[DFT-PBE] MgZnSe₂ [P6₃mc], neutral vacancy on the selenium sublattice (next to 1 Mg and 3 Zn), 32-atom simulation cell: average outward relaxation of the first-neighbor shell around the defect = -0.073 Å, max. displacement of host atoms = 0.926 Å
[DFT (r2SCAN)] CdHg₃Te₄ [P4̄3m], neutral vacancy on the cadmium sublattice, 32-atom simulation cell: average outward relaxation of the first-neighbor shell around the defect = -0.262 Å, max. displacement of host atoms = 0.262 Å
[DFT-PBE] hafnium(III) nitride (HfN) [P6₃/mmc], neutral vacancy on the nitrogen sublattice, -3% biaxial strain in the (0001) plane, 36-atom supercell: average outward relaxation of the first-neighbor shell around the defect = 0.019 Å, max. displacement of host atoms = 0.031 Å
[DFT-PBEsol] ThCr2Si2-type BaRh₂As₂ [I4/mmm], neutral vacancy on the arsenic sublattice, 25-atom simulation cell: average outward relaxation of the first-neighbor shell around the defect = -0.017 Å, max. displacement of host atoms = 0.084 Å
[DFT-PBEsol] Pb₄SnS₂Te₃ [C2/m], neutral antisite sulfur on the lead sublattice (next to 6 Te), 30-atom simulation cell: average outward relaxation of the first-neighbor shell around the defect = -0.085 Å, max. displacement of host atoms = 0.236 Å
[DFT-PBE] MnO [R-3m], neutral O vacancy, 28-atom cell: average outward relaxation of the first-neighbor shell around the defect = -0.100 Å, max. displacement of host atoms = 0.102 Å
[DFT-PBE] Co₃NiFe₄ [Im3̄m], neutral vacancy on the nickel sublattice, 32-atom simulation cell: average outward relaxation of the first-neighbor shell around the defect = -0.117 Å, max. displacement of host atoms = 0.117 Å
[DFT-PBEsol] BaCaW2O8 [I-4], neutral O vacancy (site 1 of 2), 24-atom cell: average outward relaxation of the first-neighbor shell around the defect = 0.144 Å, max. displacement of host atoms = 0.257 Å
[DFT-PBE] Sc₃Au₃Ga₈ [C2/m], neutral vacancy on the scandium sublattice (18-fold site), 28-atom simulation cell: average outward relaxation of the first-neighbor shell around the defect = -0.013 Å, max. displacement of host atoms = 0.077 Å
[DFT (r2SCAN)] Zr₂TiPtSi₄ [Pm], neutral vacancy on the zirconium sublattice (14-fold site), 32-atom simulation cell: average outward relaxation of the first-neighbor shell around the defect = -0.033 Å, max. displacement of host atoms = 0.442 Å
[DFT-PBEsol] BeZn₃O₄ [I4̄2m], neutral vacancy on the zinc sublattice (site 1 of 2), 32-atom simulation cell: average outward relaxation of the first-neighbor shell around the defect = 0.216 Å, max. displacement of host atoms = 0.216 Å
[DFT-PBEsol] SnOS [P2₁3], neutral vacancy on the sulfur sublattice, 24-atom simulation cell: average outward relaxation of the first-neighbor shell around the defect = -0.106 Å, max. displacement of host atoms = 0.284 Å
[DFT-PBE] Pt₃Te₅Se [R3], neutral antisite selenium on the tellurium sublattice (site 1 of 3), 36-atom simulation cell: average outward relaxation of the first-neighbor shell around the defect = -0.031 Å, max. displacement of host atoms = 0.044 Å
[DFT (r2SCAN)] SrCu4As2 [R-3m], neutral Cu vacancy (next to 4 As and 6 Cu), 28-atom cell: average outward relaxation of the first-neighbor shell around the defect = -0.074 Å, max. displacement of host atoms = 0.154 Å
[DFT (r2SCAN)] InGa₅As₆ [P1], neutral vacancy on the gallium sublattice (site 4 of 5), 24-atom simulation cell: average outward relaxation of the first-neighbor shell around the defect = -0.160 Å, max. displacement of host atoms = 0.235 Å
[DFT (r2SCAN)] GeSi₃ [P3m1], neutral vacancy on the germanium sublattice (site 3 of 4), 48-atom simulation cell: average outward relaxation of the first-neighbor shell around the defect = -0.577 Å, max. displacement of host atoms = 1.913 Å
[DFT-PBEsol] SnSi₇ [R3], neutral vacancy on the tin sublattice, 32-atom simulation cell: average outward relaxation of the first-neighbor shell around the defect = -0.512 Å, max. displacement of host atoms = 1.600 Å
[DFT-PBEsol] CsRbH₂ [R3̄m], neutral antisite rubidium on the cesium sublattice, 28-atom simulation cell: average outward relaxation of the first-neighbor shell around the defect = -0.088 Å, max. displacement of host atoms = 0.088 Å
[DFT (r2SCAN)] GaAl3Sb2As2 [Pm], neutral Sb vacancy (site 1 of 2), 32-atom cell: average outward relaxation of the first-neighbor shell around the defect = -0.178 Å, max. displacement of host atoms = 0.615 Å
[DFT (r2SCAN)] β-Ti₃Au [Pm3̄n], neutral vacancy on the gold sublattice, 32-atom simulation cell: average outward relaxation of the first-neighbor shell around the defect = 0.029 Å, max. displacement of host atoms = 0.031 Å
[DFT-PBE] LaSi₂NbO₈ [I4̄m2], neutral vacancy on the oxygen sublattice (site 2 of 2), 36-atom simulation cell: average outward relaxation of the first-neighbor shell around the defect = -0.093 Å, max. displacement of host atoms = 0.210 Å
[DFT-PBE] 3C-carborundum, neutral vacancy on the carbon sublattice, 54-atom simulation cell: average outward relaxation of the first-neighbor shell around the defect = 0.018 Å, max. displacement of host atoms = 0.018 Å
[DFT-PBEsol] BaPtSi₃ [I4mm], neutral vacancy on the barium sublattice, 25-atom simulation cell: average outward relaxation of the first-neighbor shell around the defect = -0.071 Å, max. displacement of host atoms = 0.146 Å
[DFT-PBEsol] IrPtSi₂ [Pmc2₁], neutral vacancy on the silicon sublattice (next to 4 Ir, 2 Pt and 2 Si), 32-atom simulation cell: average outward relaxation of the first-neighbor shell around the defect = -0.013 Å, max. displacement of host atoms = 0.119 Å
[DFT-PBE] TiVO₄ [Cmmm], neutral vacancy on the oxygen sublattice (next to 2 Ti and 1 V), 24-atom simulation cell: average outward relaxation of the first-neighbor shell around the defect = 0.283 Å, max. displacement of host atoms = 0.313 Å
[PBE+D3(BJ)] InGa₃Te₂S₂ [P3m1], neutral vacancy on the tellurium sublattice (site 2 of 2), 32-atom simulation cell: average outward relaxation of the first-neighbor shell around the defect = -0.299 Å, max. displacement of host atoms = 0.329 Å
[r²SCAN+D3(BJ)] NbTiS4 [P-6m2], neutral Ti vacancy, 24-atom cell: average outward relaxation of the first-neighbor shell around the defect = -0.380 Å
[rev-vdW-DF2] Mo2SSe2Te [P3m1], neutral Mo-on-Se antisite (site 1 of 2), 24-atom cell: average outward relaxation of the first-neighbor shell around the defect = -0.129 Å, max. displacement of host atoms = 0.132 Å
[DFT-PBEsol] MgZnGe₂O₆ [R3], neutral vacancy on the oxygen sublattice (4-fold site), 40-atom simulation cell: average outward relaxation of the first-neighbor shell around the defect = -0.090 Å, max. displacement of host atoms = 0.420 Å
[DFT-PBEsol] In₄GaAlN₆ [P3m1], neutral vacancy on the nitrogen sublattice (site 6 of 6), 36-atom simulation cell: average outward relaxation of the first-neighbor shell around the defect = -0.097 Å, max. displacement of host atoms = 0.149 Å
[DFT-PBE] β-SrSi2 [I41/amd], neutral Si vacancy, 30-atom cell: average outward relaxation of the first-neighbor shell around the defect = 0.066 Å, max. displacement of host atoms = 0.125 Å
[PBE+D3(BJ)] Mo₂S₂SeTe [P3m1], neutral vacancy on the molybdenum sublattice (next to 6 S), 24-atom simulation cell: average outward relaxation of the first-neighbor shell around the defect = 0.039 Å, max. displacement of host atoms = 0.064 Å